DFT results

formula, space group, case, theory, remark, result
Sr2RuTaO6, P4/mmm, -, DFT (r2SCAN), -, elastic shear modulus 93 GPa; Young's modulus 240 GPa
diphosphorus trisulfide (P2S3), Pnma, (201) surface plane, r2SCAN+rVV10, perhaps lowered by a distortion, surface formation energy 0.18 J/m²